Simulation summary

crystal; symmetry; theory; remark; energy of mixing from InGa4P4Sb and InGa4N4Sb in the Imm2 structure [meV/atom]
Ga4InPN3Sb; Cm; DFT (r2SCAN); doubtful: the cell and its end members may not have kept one structure; 100.6